First-principles data

We ran DFT-HSE06 on BeMg2Zn2Te5 (space group R3m) and found that its volume is 29 Å³ per atom.

When LiRbS (space group P42/mmc) is calculated with evGW0@r2SCAN, the theoretical band gap is 3.3 eV.

When GeBi4STe6 (space group P-3m1) is calculated with rVV10, the electron effective mass is 0.18 electron masses.

We ran PET-OMat-S (machine-learned potential) on Sn6S3SeTe2 (space group C2/m) and found that its bulk modulus is 46 GPa.

When CoCu5 (space group Cmmm) is calculated with DFT-HSE06, the lowest optical phonon at the zone centre (negative if imaginary) is -88.28 cm⁻¹.

We ran DFT-PBEsol on AuAgCl6 (space group P312) (+1.12% shear deformation between [0001] and [1-100]) (remark: without LO-TO splitting) and found that its highest zone-center phonon is 301 cm⁻¹.

When Mo2IrRh (space group P4/mmm) is calculated with DFT-HSE06, the theoretical band gap is 0.0 eV.

We ran DFT-HSE06 on Ag4TiTe4 (space group I-42m) and found that its formation energy is -0.4 eV per atom.

We ran DFT-PBEsol on CuHg2InTe4 (space group I-42m) (remark: without LO-TO splitting) and found that its highest zone-center phonon is 169 cm⁻¹.

When CaMgAu2Al (space group F222) is calculated with MS1, the density of states within about 0.4 eV of the Fermi level is 0.452 states/eV per atom.

We ran DFT (LDA) on ordered Si0.5Ge0.5O2 (space group C2221) and found that its volume is 14 Å³ per atom.

We ran GW (G0W0 from HSE06) on H4GeNCl3 (space group R3) (pressurized to 1 GPa) and found that its theoretical band gap is 4.0 eV.

We ran DFT-r2SCAN on NiAs-type ScTe (space group P63/mmc) and found that its density of states within about 0.2 eV of the Fermi level is 0.773 states/eV per atom.

We ran DFT-PBEsol on cubic perovskite BaNbO3 (pressurized to 5 GPa) and found that its Poisson's ratio (Hill average) is 0.289, its longitudinal speed of sound in a polycrystal is 7.053 km/s, its transverse speed of sound in a polycrystal is 3.842 km/s and its elastic Debye temperature is 539.4 K.

We ran DFT-HSE06 on MgCu2Sn2 (space group C2/m) and found that its volume is 20 Å³ per atom.

We ran r2SCAN+D3(BJ)-ATM on Sr3Ca3SnS8 (space group R-3m) (remark: without LO-TO splitting) and found that its highest zone-center phonon is 279 cm⁻¹.